DFT results

1. tetragonal F4FeRb2 (space group I4/mmm): r2SCAN+U maximum local magnetic moment 3.44 μ_B, saturation magnetization 0.00 T, energy change from FM to the most stable non-FM ordering -25 meV per magnetic atom
2. tetragonal FeMnN2 (space group I-42d): r2SCAN maximum local magnetic moment 3.21 μ_B, saturation magnetization 0.27 T, absolute value of the spin polarization at EF 100 %
3. orthorhombic Cs3FFe2Te4 (space group Imm2): r2SCAN+rVV10 maximum local magnetic moment 3.43 μ_B, saturation magnetization 0.00 T, energy change from FM to the most stable non-FM ordering -370 meV per magnetic atom
4. orthorhombic B8CaGd (space group Cmmm): r2SCAN maximum local magnetic moment 6.98 μ_B, saturation magnetization 0.00 T, absolute value of the spin polarization at EF 0.0 %, energy change from FM to the most stable non-FM ordering -13 meV per magnetic atom
5. tetragonal HRbTe2V2 (space group P4/mmm): r2SCAN+rVV10 maximum local magnetic moment 1.83 μ_B, saturation magnetization 0.00 T, energy change from FM to the most stable non-FM ordering -321.7 meV per magnetic atom
6. Ca3FeO4 (space group R-3m): HSE06 maximum local magnetic moment 3.56 μ_B, saturation magnetization 0.46 T, energy change from FM to the most stable non-FM ordering 0.0 meV per magnetic atom
7. trigonal Br2La3 (space group P-3m1): r2SCAN+rVV10 (remark: the magnetic order is undecided) maximum local magnetic moment 0.22 μ_B, saturation magnetization 0.00 T, absolute value of the spin polarization at EF 0.0 %, energy change from FM to the most stable non-FM ordering 0.0 meV per magnetic atom
8. orthorhombic AlCuTi (space group Cmcm): r2SCAN maximum local magnetic moment 0.97 μ_B, saturation magnetization 0.35 T, absolute value of the spin polarization at EF 14 %, energy change from FM to the most stable non-FM ordering 35 meV per magnetic atom